formula; symmetry; functional; density of states at the Fermi level [per eV per atom]
AgCr3O9; C2221; r2SCAN+U; 0.19
Zr4GeC2; Cmcm; r2SCAN meta-GGA; 0.43
tetragonal zirconium ruthenium aluminum silicide Zr₂Ru₅AlSi₂; P4/mbm; r2SCAN meta-GGA; 0.32
cubic rhodium platinum silicide RhPtSi; F4̄3m; r2SCAN meta-GGA; 0.31
Ca3Ir2Ga4; C2/m; r2SCAN meta-GGA; 0.39
rock salt InP; -; r2SCAN meta-GGA; 0.56
tetragonal intermetallic YMg₆Zr; P4/mmm; r2SCAN meta-GGA; 0.24
cubic intermetallic HfTiMnRu; F4̄3m; r2SCAN meta-GGA; 0.69
Ca3AgSn3Bi2; P-62m; r2SCAN+rVV10; 0.44
tetragonal intermetallic VPt₁₂Al₃; P4/mmm; r2SCAN meta-GGA; 0.63
hexagonal intermetallic Y₅ScIn₃; P6̄2m; r2SCAN meta-GGA; 0.49
hexagonal intermetallic SrIn₂; P6₃/mmc; r2SCAN meta-GGA; 0.11